Al2SeS in P3m1; PBE+D3(BJ); cell volume per atom: 23.0 Å³/atom